DFT results

## Pt3S2Se3Te, nanosheet
PET-OMat-S (machine-learned potential) results
remark: doubtful: the cell and its end members may not have kept one structure
energy of mixing from PtSSe and PtTeSe as such sheets: -4.270 meV/atom

## Pt2SSe2Te, nanosheet
PET-MAD-S 1.6 (machine-learned potential) results
remark: doubtful: the cell and its end members may not have kept one structure
energy of mixing from PtSSe and PtTeSe as such sheets: -6.074 meV/atom